First-principles data

wurtzite GaN (space group P63mc), B on Ga's site next to Mg on Ga's site, charge 0, C1 symmetry, local vibrational mode: the 8th highest of 9, in a phonon gap
functional: DFT-r2SCAN
fraction of the mode's kinetic energy on one N atom 1.55 Å from the defect B atom: 0.28
fraction of the mode's kinetic energy localized on the defect's B atom: 0.25
fraction of the mode's kinetic energy on one N atom 1.53 Å from the defect B atom: 0.13
fraction of the mode's kinetic energy on one N atom 1.49 Å from the defect B atom: 0.11
mode KE fraction on one nearby Mg: 0.03
angle between the c axis and the displacement of the defect B atom: 60 deg